Simulation summary

With r²SCAN, we obtain for intermetallic Er3Rh3Ga8 (Immm) a D_calc of 9.26 g/cc, a signed distance to the hull of all other phases (positive above) of 39 meV/atom and an electronic density of states at the Fermi level N(E_F) of 0.51 per eV per atom.
With r2SCAN with independent particles and HSE06's gap, at long wavelengths, we obtain for Pb4La2O7 (P-1) a long-wavelength birefringence in the independent-particle approximation of 0.074 and a static refractive index in the independent-particle approximation of 2.14.
With r²SCAN, we obtain for intermetallic TbZnSn (P6_3/mmc) a ratio of the two largest principal plasma energies (smaller/larger) of 1, a solar absorptance α_s (flat surface) of 48 %, a visible light transmittance of a film 10 nm thick of 21 %, a Q_LSP (−ε′/ε″) at 800 nm of 0.00, a R(800 nm) of 54 % and a reflectance difference between polarizations at 800 nm of 5 points.
Calculations on AgInGeS4 (I-4) with HSE yield a calculated bandgap energy of 2.63 eV.
With r2SCAN, from the optical spectrum, we obtain for intermetallic FeCo5Ga4 (R-3m) (wavelength: 555, thickness: 200) a Drude plasma frequency of 3.60 eV.
Measurements on Ba(N3)2 (P21/m) find a bulk modulus of 42 GPa. Calculations on Ba(N3)2 (P2_1/m) with r2SCAN+rVV10 yield a bulk modulus K of 42 GPa.
Calculations on Ge2AsTe4 (C2/m) with G0W0@r2SCAN yield a G0W0 band narrowing at the Fermi level (r2SCAN starting point) of -3 %, an occupied quasiparticle bandwidth from one-shot GW on r2SCAN of 5.63 eV and a Z(E_F) from r2SCAN-based G0W0 of 0.721.
With r²SCAN, we obtain for sulvanite Cu3NbS4 a shear modulus of elasticity of 28 GPa and a Young's modulus of 68 GPa.
With GGA-PBEsol, we obtain for V2NH (R-3m) a bulk modulus K of 271 GPa.
With r²SCAN, we obtain for Ca2ZrTiSi2O10 (P-1) a r2SCAN-BTE phonon thermal conductivity at 300 K, maximised over all directions of 3.78 W/m-K.
With r²SCAN, we obtain for the (11-1) surface of Ca2LaRuO6 (Pc) (remark: may be polar) a surface energy per unit area of 1.31 J m-2.
Measurements on SbTeI (phase not stated) find an optical gap of 1.28 eV (in the basal plane, light polarised E perpendicular to c). With HSE, we obtain for SbTeI (C2/m) a calculated bandgap energy of 1.19 eV.